r2SCAN+rVV10 run on CoGa2VTe6 in P3m1 finished: largest local moment = 2.28 μ_B, saturation magnetisation μ_0M_s = 0.00 T, absolute DOS spin polarization at EF = 0.00 %, energy of the lowest non-ferromagnetic order relative to the ferromagnetic state = -92 meV per magnetic atom
r2SCAN+U run on CaYTi2O6 in Pc finished: largest local moment = 0.61 μ_B, saturation magnetisation μ_0M_s = 0.10 T, energy of the lowest non-ferromagnetic order relative to the ferromagnetic state = 3 meV per magnetic atom
DFT-PBEsol run on Zr9CoPd9Pb8Bi in Imm2 finished: largest local moment = 1.04 μ_B, saturation magnetisation μ_0M_s = 0.00 T, absolute DOS spin polarization at EF = 0.00 %, energy of the lowest non-ferromagnetic order relative to the ferromagnetic state = -5 meV per magnetic atom
r2SCAN+U run on Ti3Ru2Ir3Si2O20 in Cmmm (remark: the magnetic order is undecided) finished: largest local moment = 0.86 μ_B, saturation magnetisation μ_0M_s = 0.09 T, absolute DOS spin polarization at EF = 18 %, energy of the lowest non-ferromagnetic order relative to the ferromagnetic state = 0.0 meV per magnetic atom
DFT-r2SCAN run on CoNi2B3 in Cmcm finished: largest local moment = 0.37 μ_B, saturation magnetisation μ_0M_s = 0.00 T, absolute DOS spin polarization at EF = 0.00 %, energy of the lowest non-ferromagnetic order relative to the ferromagnetic state = -4 meV per magnetic atom
r2SCAN+rVV10 run on CsRb3CaCr3Br6Cl6 in P1 (remark: the magnetic order is undecided) finished: largest local moment = 3.51 μ_B, saturation magnetisation μ_0M_s = 0.08 T, energy of the lowest non-ferromagnetic order relative to the ferromagnetic state = -18 meV per magnetic atom
DFT-r2SCAN run on TiMoMnAl in F-43m finished: largest local moment = 3.35 μ_B, saturation magnetisation μ_0M_s = 0.43 T, absolute DOS spin polarization at EF = 27 %, energy of the lowest non-ferromagnetic order relative to the ferromagnetic state = 23.8 meV per magnetic atom
DFT-r2SCAN run on MnHf2TaN5 in Cm finished: largest local moment = 3.74 μ_B, saturation magnetisation μ_0M_s = 0.00 T, energy of the lowest non-ferromagnetic order relative to the ferromagnetic state = -88 meV per magnetic atom
r2SCAN+rVV10 run on Cu3NiS5 in Cmcm finished: largest local moment = 1.18 μ_B, saturation magnetisation μ_0M_s = 0.00 T, absolute DOS spin polarization at EF = 0.00 %, energy of the lowest non-ferromagnetic order relative to the ferromagnetic state = -43.4 meV per magnetic atom
DFT-r2SCAN run on Sc3GaO4 in R3 finished: largest local moment = 0.15 μ_B, saturation magnetisation μ_0M_s = 0.01 T, absolute DOS spin polarization at EF = 2 %
DFT-r2SCAN run on Mn3Pd4In in Pmma finished: largest local moment = 4.13 μ_B, saturation magnetisation μ_0M_s = 0.00 T, absolute DOS spin polarization at EF = 0.00 %, energy of the lowest non-ferromagnetic order relative to the ferromagnetic state = -91 meV per magnetic atom
r2SCAN+U run on CaW2O6 in Pmn2_1 finished: largest local moment = 0.72 μ_B, saturation magnetisation μ_0M_s = 0.00 T, energy of the lowest non-ferromagnetic order relative to the ferromagnetic state = -46 meV per magnetic atom